DFT results

We ran RPBE on the GdFeNi4 (10-11) surface in P-6m2, #187 (slab: large) and found that its RPBE adsorption energy of O is -0.87 eV. When the silver indium ditelluride (110) surface in I-42d, #122 is calculated with RPBE, the RPBE adsorption energy of O is 1.80 eV, the CO adsorption energy using the revised PBE functional of Hammer, Hansen and Nørskov is 0.00 eV and the RPBE ΔΔE_ads (O − CO) is 1.80 eV. When In5Sn2Bi5 in C2/m, #12 is calculated with RPBE (remark: +0.82 eV on another face), the RPBE adsorption energy of O is 0.49 eV. We ran RPBE on the (0001) surface of Hf2ZrFe9 in R-3m and found that its RPBE adsorption energy of O is -1.55 eV, its RPBE adsorption energy of C is 1.38 eV and its ΔE_C* − ΔE_O* (RPBE) is 2.931 eV. We ran RPBE on the Ti2Al (101) surface in I4/mcm, #140 (slab: large) and found that its RPBE adsorption energy of O is -3.04 eV. When the (210) surface of ZrGe in Pnma is calculated with RPBE, the RPBE adsorption energy of O is -0.758 eV. When the Zr2InN MAX phase (0001) surface (slab: large) is calculated with RPBE, the RPBE adsorption energy of O is -3.088 eV. We ran RPBE on the Zr4BN3 (100) surface in Pm-3m, #221 and found that its RPBE adsorption energy of O is -1.29 eV.